Simulation summary

Calculations on a defect pair of a Si dopant on a Hf site and a Si dopant on a Hf site (Si_{Hf}–Si_{Hf}) in monoclinic hafnia (space group P21/c) (defect charge of 0) with r²SCAN yield a net atomic charge from Bader analysis for one O atom 1.4 Å from the center of the defect of -1.46 e, a net atomic charge from Bader analysis for one O atom 1.9 Å from the center of the defect of -1.43 e, a q_Bader(O) averaged over 2 atoms 2.1 Å from the defect center of -1.46 e, a net atomic charge from Bader analysis for one O atom 2.4 Å from the center of the defect of -1.52 e, a net atomic charge from Bader analysis for one Hf atom 2.7 Å from the center of the defect of 2.65 e and a net atomic charge from Bader analysis for one O atom 2.9 Å from the center of the defect of -1.48 e.
Calculations on the reaction Al(acac)(CH3)* → Al(acac)* + CH3* on Co(0001) (acac: acetylacetonate) with optB88-vdW//rev-vdW-DF2 (remark: this method puts whole depositions too far uphill) yield a reaction energy with each species adsorbed separately of 0.05 eV.
Calculations on a (1 3 2) slab of scandium trialuminide (Al3Sc) (L12 structure, unreconstructed, vicinal to (111), lowest-energy edge termination in PBEsol at midway chemical potentials, whose least coordinated atom is Sc with 6 neighbours, with 0.33 more Sc atoms per period than the crystal and its terraces would have) with GGA-PBEsol (remark: not checked against measurements) yield a work function of 3.55 eV.
With r2SCAN+rVV10 on rev-vdW-DF2 geometries, we obtain for an ordered monolayer of the silanetriol C4H12O3Si (O-H* + R-Si(OH)3 → O-Si(OH)2R* + H2O, R = butyl) on hydroxylated α-quartz SiO2(0001) (9.7 geminal silanols/nm²) (remark: this kind of calculation missed its lab check; the silanes aren't cross-linked; at one density or more, includes a rearrangement of the surface) a packing density with the lower energy per molecule (3.25 vs. 4.87) of 4.87 molecules/nm².
With PBEsol (partly with r2SCAN force constants) + T-matrix and Boltzmann transport, we obtain for an Y dopant on a Si site (Y_{Si}) in β-silicon nitride (space group P63/m) (defects of charge -1 at 1 × 10²⁰ cm⁻³, no scattering by free electrons or holes) (remark: the same calculation in r2SCAN missed its lab check on dopants that give free carriers; this method makes the pure crystal's conductivity far too high) a mean rate of pure mass-difference scattering of phonons by defects at 2 THz of 0.90 ns⁻¹, a mean rate of pure mass-difference scattering of phonons by defects at 3 THz of 7.1 ns⁻¹, a mean rate of pure mass-difference scattering of phonons by defects at 4 THz of 24 ns⁻¹, a mean rate of pure mass-difference scattering of phonons by defects at 6 THz of 140 ns⁻¹, a mean rate of pure mass-difference scattering of phonons by defects at 8 THz of 75 ns⁻¹ and a mean rate of pure mass-difference scattering of phonons by defects at 12 THz of 55 ns⁻¹.
With r²SCAN, we obtain for an O atom (bonded to 2 In, 1 Ga and 1 Zn at 1.91 to 2.30 Å) in amorphous InGaZnO4 of low density (5.53 g/cm³) (defect-free, quenched sample 5) (remark: such values missed their lab check; a learned potential made the glass) a nuclear quadrupole coupling constant C_Q of ¹⁷O of 2.59 MHz and an EFG asymmetry parameter η of 0.63.
With a collision-limit estimate on ωB97M-V//PBE0-D3(BJ), we obtain for the gas-phase reaction Y(vinyl)Cl2 → YCl2 + vinyl (remark: not checked against measurements) a log₁₀ of the upper-bound high-pressure-limit rate coefficient in s⁻¹ at 200 °C of -20.1, a log₁₀ of the upper-bound high-pressure-limit rate coefficient in s⁻¹ at 300 °C of -13.3 and a log₁₀ of the upper-bound high-pressure-limit rate coefficient in s⁻¹ at 400 °C of -8.6.
Calculations on gaseous Ru(CO)5 (name: pentacarbonylruthenium) with PBE0-D3(BJ)//ωB97X-D3(BJ) (remark: not checked against measurements) yield a vertical ionization potential of 8.60 eV, an ionization energy (adiabatic) of 7.63 eV, an EA_adiab of 0.81 eV and an anion vertical detachment energy of 2.08 eV.
Calculations on the reaction Ru(dmbd)(CO)3 → Ru(dmbd)(CO)2* + CO* (Ru(dmbd)(CO)3 = tricarbonyl(2,3-dimethylbutadiene)ruthenium) at a full inhibitor layer of trimethoxy(propyl)silane (bound by Si(nPr)(OMe)3 → SiC6H15O3* + ½ H2; 1.9 per nm²), less one molecule per cell, on Ru (0001), bare (1.57 nm² supercell) with optB88-vdW//r2SCAN+rVV10 (remark: not checked against measurements; from a constrained structure, not a true saddle) yield a TS energy relative to separated reactants of -3.36 eV.
Calculations on the dissociation of an isolated ZrHCl3 molecule into ZrCl3 and H⁻ upon capture of a free electron with PBE0-D3(BJ)//ωB97X-D3(BJ) (remark: not checked against measurements) yield a thermodynamic threshold energy at 0 K of 2.21 eV.
With DD-PBE0 on r2SCAN geometries, we obtain for Cu_i in amorphous Hf2Si2O5N2 (charge q = -1, E_F − E_VBM = E_g/2, mean of the per-cell minimum-energy sites) (remark: not checked against measurements; a learned potential made the glass) a solution energy relative to a free Cu atom of -0.49 eV.
Calculations on a Cl atom (bonded to Si, and to Ni of the surface; one of 2 alike) of intact adsorbed SiCl4 on bare NiSi(010), in the setting Pnma, whose b is the shortest axis (coverage 0.89 per nm²) with RPBE ΔSCF on r2SCAN+rVV10 geometries (remark: its lab check passed, but had no case like this; the thin slab distorts; the surface is metastable, as it has a lower form; at best metastable, as a reacted form is lower) yield a binding energy of the Cl 2p3/2 photoemission line (zero at the Fermi level, calibrated using one measured line) of 198.46 eV.